Calculated properties

* Au<sub>2</sub>Pd<sub>3</sub>Zr (Cmmm), +1% biaxial strain in the (001) plane: OFR2 density of states within about 0.2 eV of the Fermi level 0.344 states/eV per atom, energy relative to the unstrained cell 1.873 meV/atom, mean in-plane stress, positive in tension 1.955 GPa
* 2H-niobium diselenide (P6<sub>3</sub>/mmc), +3% shear strain between [1-100] and [0001]: LDA density of states within about 0.2 eV of the Fermi level 0.934 states/eV per atom, energy relative to the unstrained cell 0.221 meV/atom, shear stress 0.088 GPa
* Sn<sub>2</sub>Ag<sub>2</sub>Ba (I4/mmm): TM (remark: doubtful: the cell isn't fully relaxed) density of states within about 0.2 eV of the Fermi level 0.364 states/eV per atom
* MgNb2Ni3 (P4/mmm), +1.6% biaxial strain in the (001) plane, other dimensions held: MGGAC density of states within about 0.2 eV of the Fermi level 0.746 states/eV per atom